## amorphous Ga-Zn oxide (Ga:Zn = 1:2), O atom (bonded to 1 Ga and 2 Zn; 3.13 Å from the defect) at an O vacancy (charge +2; the missing O was bonded to 1 Ga and 2 Zn; nearest metals Zn at 1.7 Å, Ga at 2.6 Å, Zn at 3.1 Å, Zn at 3.2 Å and Ga at 3.3 Å)
r²SCAN results
remark: not checked against measurements; a learned potential made the glass; without the cell's charged background, about 0.2 eV higher per unit of positive charge; with the core hole its sign may differ
ΔEB(O 1s, initial state) with respect to the pristine-film O average: -0.31 eV
initial-state O 1s core-level binding energy shift relative to the same atom in the defect-free structure: -0.01 eV

## reaction Rh(cod)* → Rh* + cod* on Rh(100), cod: 1,5-cyclooctadiene
optB88-vdW//rev-vdW-DF2 results
remark: the same calculation in rev-vdW-DF2 missed its lab check; the path may rise further; only an estimate, as no saddle converged
activation energy (Ea) relative to the adsorbed reactant state: 1.50 eV

## gas-phase abstraction Cu(CH3NC(CH3)NCH3) + NH2 → Cu(CH3NC(CH2)NCH3) + NH3, Me-amd: N,N'-dimethylacetamidinate
PW6B95-D3(BJ)//ωB97X-D3(BJ) results
remark: the same calculation in ωB97M-V missed its lab check on transition metals' reaction enthalpies
enthalpy change of the reaction at 298 K: -45.9 kJ/mol

## tetragonal (P42/nmc) ZrO2 with Ge on 6.25% of the cation sites and Ce on 6.25% of the cation sites, stress-free, one quasi-random Zr28Ge2Ce2O64 cell
r2SCAN+rVV10 results
effective coordination number (ECN) of Ge: 4.0
average length of bonds to Ge: 1.791 Å
effective coordination number (ECN) of Zr: 6.9
average length of bonds to Zr: 2.160 Å
effective coordination number (ECN) of Ce: 7.8
average length of bonds to Ce: 2.305 Å

## the reaction Zr(N(CH3)2)3(Cp)* → Zr(N(CH3)2)3* + (Cp)* on Al-terminated D023-ZrAl3(110)
harmonic transition-state theory on optB88-vdW//rev-vdW-DF2 results
remark: the same calculation in rev-vdW-DF2 missed its lab check on barriers; only an estimate, as no saddle converged
decadic logarithm of the forward rate coefficient in s⁻¹ at 200 °C: 1.6
decadic logarithm of the forward rate coefficient in s⁻¹ at 300 °C: 3.8
decadic logarithm of the forward rate coefficient in s⁻¹ at 400 °C: 5.4
log10 of the backward rate constant in site⁻¹ s⁻¹ at 300 °C and unit coverages: -3.4
log10 of the reactive sticking probability at 300 °C: -3.1

## a-In-Ga-O (cation ratio In:Ga = 1:2), O atom (bonded to 2 In and 2 Ga; 3.46 Å from the defect) at interstitial H (charge +1; as a hydroxyl; nearest metals Ga at 2.3 Å, Ga at 2.4 Å, In at 2.5 Å, Ga at 3.0 Å and In at 3.0 Å)
HSE06 on r2SCAN geometries results
remark: such values missed their lab check; a learned potential made the glass
oxygen-17 quadrupolar coupling C_Q: 1.63 MHz

## MgZn3Se4 (P-43m), O on Se's site, an ordered alloy
DD-RSH-CAM results
O–Mg nearest-neighbour bond length for charge 0: 2.00 Å
Δr(O) from the lattice site, q = 0: 0.04 Å

## monoclinic HfO2, N-Ba pair (N_O–Ba_Hf), charge +2, spin 1/2, on the O site with 3 Hf at a mean 2.08 Å, about C1 symmetry, nucleus: O with 1 N at 1.36 Å, 2 Hf at 2.15 to 2.27 Å and 1 Ba at 2.54 Å, 1.36 Å from the atom with the most spin
HSE results
¹⁷O principal hyperfine coupling constant (smallest in magnitude): 9.20 MHz
intermediate-magnitude principal value of the ¹⁷O hyperfine tensor: 12.6 MHz
¹⁷O A-tensor eigenvalue of largest magnitude: -66.4 MHz
A_iso^core(¹⁷O): 19.2 MHz